Calculated properties

* Ca₂SiTe₃Se (Amm2): DFT-PBEsol E_form -0.9 eV per atom